Calculated properties

formula; symmetry; case; functional; remark; result
gaseous Zn(NCO); -; name: (isocyanato)zinc; binary-encounter-Bethe (BEB) theory on Hartree-Fock orbitals with an ωB97M-V threshold; this method missed its lab check; total electron-impact ionization cross section at the peak 7.05 Å²
amorphous In-Ga-O with In:Ga = 1:5; -; "Ga atom (neighbours O at 1.81, 1.83, 1.88 and 2.07 Å; nearest metal Ga at 2.84 Å; 2.88 Å from the defect) at an O vacancy (charge +2; the missing O was bonded to 1 In and 2 Ga; nearest metals In at 2.3 Å, Ga at 2.5 Å, Ga at 2.9 Å, Ga at 3.1 Å and Ga at 3.3 Å)"; LAK ΔSCF on r2SCAN geometries; "not checked against measurements; a learned potential made the glass; includes a lasting rearrangement of the glass; without the cell's charged background, about 0.2 eV higher per unit of positive charge"; Ga 2p binding energy relative to the average for gallium in the defect-free film 0.90 eV
elementary step Ni(CH2CHCH2)2* → Ni(CH2CHCH2)* + CH2CHCH2* over the Si termination of NiSi2(111) in the presence of preadsorbed chlorine (7.8 atoms/nm²); -; surface cell area 1.15 nm²; RPBE//rev-vdW-DF2; "the surface itself rearranges; the layer rearranges into a higher form than its reference, and a lower one may exist"; transition-state level on the energy profile, with the gas-phase reactant as zero 2.22 eV
adsorbate-free Co (0001) facet; -; "surface Co atom (bonded to 9 Co, and to N of the adsorbate; 0.2 Å above the adsorbate-free surface's top heavy atom) beside intact adsorbed 1,2,4-triazole, coverage = 1.19/nm2"; r2SCAN+rVV10; -; "minimum bond distance r_min(Co–Co) 2.48 Å; longest Co-Co bond distance 2.53 Å; Co–N bond length to the adsorbate 2.01 Å"
α-cristobalite SiO2(101) with a single-silanol density of 4.9 nm⁻², plus 0.6 HCl/nm²; -; recoil ejection of SiCl from the surface, center-of-mass impulse on SiCl along the outward normal, with its Si atom 3.51 Å below the highest atom and 3 Si-O bonds to the substrate, cell area 1.63 nm², T = 0 K; r2SCAN molecular dynamics; "not checked against measurements; a weaker kick already tears the group apart; the threshold for a recoil of one of its atoms alone could be quite different"; "critical recoil energy 40.4 eV; threshold recoil energy normalized to the frozen-atom removal energy 2.54"
tetragonal SrTiO3; I4/mcm; vacancy of Ti, net spin 1 μB at charge -1 and 0 μB at charge -2, in a metastable form at charge -1; DFT (r2SCAN); "one charge is never the lowest (negative U); one charge would lose its carrier to a band; depends on the cell's size; the host itself traps this carrier about as well; may include a distortion of the host itself; this method missed its lab check"; "(-/2-) thermodynamic transition level above the valence band edge -0.12 eV; (-/2-) thermodynamic transition level below the conduction band edge 2.42 eV"
amorphous In-Ga oxide (In:Ga = 2:1); -; "O atom (bonded to 3 In and 1 Ga; 3.28 Å from the defect) at an O vacancy (charge 0; the missing O was bonded to 2 In and 1 Ga; nearest metals In at 1.7 Å, In at 1.9 Å, Ga at 2.0 Å, In at 3.6 Å and In at 3.8 Å)"; LAK on r2SCAN geometries; "such values missed their lab check; a learned potential made the glass"; ¹⁷O C_Q -4.40 MHz
monoclinic hafnium dioxide; No. 14; F interstitial next to a Nb-for-Hf substitution, charge +1, spin 1/2, about C1 symmetry, nucleus: F with 2 O at 2.09 to 2.34 Å and 3 Hf at 2.23 to 2.42 Å, part of the defect, 2.09 Å from the atom with the most spin; PBEsol on HSE06 geometries; in a test radical the isotropic part was over 25% off the all-electron value; "isotropic ¹⁹F hyperfine coupling constant 232 MHz; anisotropic ¹⁹F hyperfine constant b (A∥ = a + 2b) 197 MHz"
amorphous Ga-Zn-O with Ga:Zn = 2:1; -; O atom (bonded to 2 Ga and 1 Zn at 1.84 to 1.96 Å) (the higher in coupling of 2 such), melt-quench model no. 8, without defects; HSE06 on r2SCAN geometries; "such values missed their lab check; a learned potential made the glass"; ¹⁷O C_Q 5.77 MHz
β-Ga2O3; C2/m; C on O's site next to a vacancy of O, on the O site with 3 Ga neighbours at a mean 1.91 Å and the O site with 4 Ga neighbours at a mean 2.01 Å, net spin 0 μB at charge 0 and 1 μB at charge -1; DFT (r2SCAN); "one charge is never the lowest (negative U); from an extrapolated curve; such values missed their lab check"; relaxation energy in charge state -1, from the equilibrium geometry of charge state 0 2.94 eV
Si vacancy (V_Si) near the interface of a coherent Si0.75Ge0.25 film on Si(001); -; d_int = 3.4 Å (in Si0.75Ge0.25, from interface #1); DFT (r2SCAN); "one site in one model; one charge is only metastable; the same calculation in HSE06 missed its lab check"; Fermi level position above the Si0.75Ge0.25 VBM where the stable charge state changes between +2 and +1 -0.26 eV
elementary reaction CCHCHCHC* → CHCHC* + CHC* on the Sc–Si termination of ScSi(010) (indices for a cell with c < a < b); -; -; harmonic transition-state theory on r2SCAN+rVV10//rev-vdW-DF2; "the same calculation in rev-vdW-DF2 missed its lab check on barriers; a much lower path may exist"; "log10 of the rate constant of the forward reaction in s⁻¹ at 200 °C -4.3; log10 of the rate constant of the forward reaction in s⁻¹ at 300 °C -1.2; log10 of the rate constant of the forward reaction in s⁻¹ at 400 °C 1.0; log₁₀(k_−1/s⁻¹), reverse step, per site with θ = 1 for each reacting adsorbate, T = 300 °C 1.3"
single adatom of Mo on Al(111) with one quarter of its top-layer sites taken by Pt; -; -; r2SCAN+rVV10; "the adatom is metastable, as it's lower once it enters or rearranges the surface; the added element's arrangement is assumed"; "nearest-neighbor Al distance at the lowest-energy site 2.55 Å; adsorption height at the most stable site, measured from the clean surface's topmost atom 2.03 Å; absolute Hirshfeld spin moment of the adatom at its most stable site 3.10 Bohr magnetons"
wurtzite beryllia; No. 186; Pb-for-Be substitution; r2SCAN with HSE06 band edges; a further charge may be stable; "highest thermodynamically stable charge state 2 e; lowest stable net charge -4 e"
amorphous In-Ga-O with In:Ga = 1:1; -; "O atom (bonded to 2 In and 1 Ga; 3.48 Å from the defect) at interstitial H (charge -1; as H on metal; nearest metals Ga at 1.8 Å, In at 1.9 Å, In at 3.0 Å, In at 3.6 Å and In at 3.7 Å)"; HSE06 on r2SCAN geometries; "such values missed their lab check; a learned potential made the glass; usually not the lowest form at this charge; includes a lasting rearrangement of the glass; the sign means little, as η is near 1"; ¹⁷O C_Q -4.52 MHz
zincite (zinc(II) oxide); -; vacant O site next to a S-for-O substitution, charge +1, spin 1/2, about Cs symmetry, nucleus: Zn with 2 O at 1.93 Å and 1 S at 2.24 Å, with the most spin; PBEsol on HSE06 geometries; "this charge is never the stable one; the isotropic part lacks core polarization"; "⁶⁷Zn isotropic hyperfine interaction A_iso 85.3 MHz; b(⁶⁷Zn) (hyperfine convention A∥ = a + 2b) 6.92 MHz"
amorphous Ga-Zn oxide (Ga:Zn = 1:1); -; "O atom (neighbours Ga at 1.87 Å (which has 4 O), Ga at 1.89 Å (4 O), Ga at 1.91 Å (3 O); 2.98 Å from the defect) at an O vacancy (charge 0; the missing O was bonded to 1 Ga and 2 Zn; nearest metals Ga at 1.4 Å, Zn at 1.5 Å, Zn at 1.8 Å, Ga at 3.3 Å and Ga at 3.4 Å)"; r2SCAN ΔSCF; "not checked against measurements; a learned potential made the glass"; O 1s binding energy relative to the average for oxygen in the defect-free film 0.46 eV
zinc-blende ZnS; No. 216; Ag-for-Zn substitution, most favourable atomic arrangement for each defect charge; hybrid DFT (HSE06); not checked against measurements; "algebraically smallest eigenvalue of Pij, the elastic dipole tensor, in the +1 charge state with EF at the valence-band edge (positive if the crystal expands) 1.8 eV; intermediate principal component of the defect elastic dipole in charge state +1, Fermi energy at the valence-band maximum, positive for a defect that expands the host 2.5 eV; largest eigenvalue of the defect force-dipole tensor at charge +1, with the Fermi level at the valence band edge (positive when the defect expands the lattice) 7.0 eV"
monoclinic zirconium oxide; -; Hf-for-Zr substitution next to an Al-for-Zr substitution, charge 0, spin 1/2, about C1 symmetry, nucleus: O with 1 Al at 1.85 Å and 2 Zr at 2.04 to 2.16 Å, 2.68 Å from the atom with the most spin; PBEsol on HSE06 geometries; a lower, rearranged state exists; "isotropic part of the ¹⁷O hyperfine tensor -5.85 MHz; electron–nuclear dipolar coupling constant T for ¹⁷O (A∥ = A_iso + 2T) -11.8 MHz; quadrupolar coupling constant χ of oxygen-17 -0.82 MHz; spin density integrated over the atom's Voronoi cell 0.075 electrons"
amorphous InGaZnO4 (cooled at 270 K/ps); -; O atom (neighbours Ga at 1.85 Å (which has 4 O), Ga at 2.01 Å (5 O), In at 2.08 Å (5 O)), defect-free, quenched sample 8, 1 eV broadening, energy scale calibrated to ZnO's measured peak; LAK with a full core hole on r2SCAN geometries; "not checked against measurements; a learned potential made the glass"; "σ_peak (O K-edge absorption, 1st of 2 peaks) 1.30 Mb; O K-edge absorption cross section at the 2nd of 2 peaks 0.43 Mb"
molybdenite (molybdenum(IV) sulfide); No. 194; Ti-for-Mo substitution, 2H polytype, at the measured lattice, charge 0, atom: Ti with 6 S at 2.40 to 2.41 Å, part of the defect; r2SCAN ΔSCF; "such values missed their lab check, which had only other elements; less sure, as charge may have moved towards the hole"; "ΔEB(Ti 2p) relative to Ti_Mo (q = -2) 0.82 eV; Ti 2p XPS shift due to final-state effects (referenced to titanium substituting for molybdenum in the -2 charge state) -0.11 eV"
dissociation of adsorbed N2H4 into 2 adsorbed NH2 on Rh(211) at an acac precoverage of 1.7 nm⁻²; -; 1.78 nm² cell, acac: acetylacetonate; r2SCAN+rVV10//rev-vdW-DF2; "the same calculation in rev-vdW-DF2 missed its lab check on clean surfaces' barriers; the slab's lower magnetic state isn't used; the clean surface's cell may differ in width"; change in apparent activation energy relative to the clean surface, both measured from the gas phase 0.04 eV
alpha-germanium; -; Ti interstitial, at the measured lattice, charge +1, spin 3/2, about Td symmetry, nucleus: Ge with 4 Ge at 2.45 Å, 8.49 Å from the atom with the most spin, mean of 12 alike; PBEsol on HSE06 geometries; the isotropic part lacks core polarization; "⁷³Ge Fermi contact hyperfine interaction -0.58 MHz; ⁷³Ge axial hyperfine parameter b (defined by A∥ = a + 2b) 0.00 MHz"
gaseous SbCl3(NHMe2); -; name: trichloro(dimethylamine)antimony; binary-encounter-Bethe (BEB) theory on Hartree-Fock orbitals with an ωB97M-V threshold; not checked against measurements; electron energy at which the ionization cross section peaks 70 eV
bare C54-TiSi2(001); -; "surface Ti atom (bonded to 7 Si, and to O of the adsorbate; 0.1 Å below the adsorbate-free surface's top heavy atom) beside reacted W(CO)6 (split into C6O5W (on Si and Ti) and O (on Si and Ti)), coverage 0.64 per nm²"; RPBE ΔSCF on r2SCAN+rVV10 geometries; "its lab check passed, but had no case like this; the thin slab distorts; the surface is metastable, as it has a lower form; its calibration, in a metal, may not carry over; other products may be lower"; Ti 2p3/2 BE (vs. EF, one-point calibration to experiment) 453.84 eV
single interstitial Co atom in a-Ta3N5; -; in charge state +2, EF = (E_VBM + E_CBM)/2, averaged over the most favourable site per cell; DFT (r2SCAN); "not checked against measurements; a learned potential made the glass; the glass settled further in some cells"; "formation energy in the Co-rich limit (bulk Co reference) -0.97 eV; solution energy relative to a free Co atom -5.59 eV"
Ta substituting for Co at the coincidence interface of Si-terminated CoSi2(111) with N-terminated WC-type TaN(0001); -; one solute atom per 0.86 nm², matched at 7:12 surface cells, rotated by 10.9°, TaN strained by -2.2% and -2.2%; RPBE; "the same calculation in r2SCAN missed its lab check; an idealized interface, with no sites tried inside the TaN; may depend strongly on the coverage; a lower structure may exist; the clean interface may be only metastable; the conductor would break within itself first; the fracture surfaces are metastable"; change in ideal work of separation per segregant atom, Rice-Wang thermodynamic model, segregant on the TaN fracture surface (negative if embrittling) 0.04 eV
substitutional Al on an Ga site near the amorphous Al2O3/amorphous InGaZnO4 interface; -; 5-coordinated site (all O) in amorphous InGaZnO4, 2.2 Å away from interface 1; DFT (r2SCAN); "one site in one model; a metastable level in HSE06; includes a wider rearrangement of the stack; involves a charge at which the stack's own anions bond to each other; the same calculation in HSE06 missed its lab check"; defect level (+2/+1) above EV of a-InGaZnO4 0.86 eV
cubic BAs; F-43m; vanadium (V, which isn't a vacancy) on B's site, net spin 2 μB at charge 0 and 3 μB at charge -1, in a metastable form at charge -1; DFT (r2SCAN); one charge would lose its carrier to a band; "total mass-weighted distortion ΔQ (0/-1) 3.00 amu^½ Å; maximum ionic displacement between the 0 and -1 charge states 0.24 Å"
Si(100)-(2×1), with one H on each dimer atom; -; those unreacted Si-H bonds that were held in place (3 per cell) around the step Si-H* + MoOCl4 → Si-MoOCl3* + HCl, 1.2 nm² cell; finite-field PBEsol; "not checked against measurements; each bond is taken as a local mode"; summed IR stretch intensity (before the step, E ⊥ surface) 41 km/mol
Si on Ga's site with added H near the interface of Al2O3 on Al0.25Ga0.75N(0001); -; depth 3.4 Å in the Al0.25Ga0.75N, Ga-polar (0001) face against Al2O3, interface 1; hybrid DFT (HSE06); "one site in one model; the passivant doesn't stay bonded at the defect"; "net magnetic moment (spin only) in charge state +1 1 Bohr magnetons; largest atomic Hirshfeld spin population, on Ga, charge state +1 0.35 Bohr magnetons"
Al2O3(0001) (α phase, bare surface); -; "band of the rock of CH3 bonded to N (the 3rd highest in wavenumber of 4 such; one mode per cell) at the reacting site after the step SiMe2(NMe2)2 → SiMe2(NMe2)* + NMe2*, cell area 1.4 nm²"; DFT-PBEsol; "not checked against measurements; other bonds also changed, which the equation doesn't show; the product may have lower forms"; integrated IR absorption intensity per cell, polarised along the surface normal 1.0 km/mol